Task: estimate the DFT-r2SCAN result for a neutral O vacancy (V_O) (next to 1 Ca and 1 Sn) in Ba4 Ca1 O12 Sn3 (No. 229) (40-atom simulation cell).
Answer: DOS within ~0.4 eV of EF 0.616 states/eV per atom

Task: estimate the DFT-PBEsol result for Fe2 La1 Ni7 Y2 (No. 5).
Answer: net magnetization 0.48 Bohr magnetons per atom

Q: What does vdW-DF2 give for Au4 Mg3 Zn1(110) surface (No. 123) (6.9-Å-thick slab)?
A: The DOS within ~0.2 eV of EF is 0.283 states/eV per atom.

Q: What does r²SCAN+rVV10 give for Ir replacing Ni (Ir_Ni) (site 2 of 7) in Ge4 Ni7 Pd1 (No. 6) (1 out of 14)?
A: The substitution energy E_sub is 0.19 eV.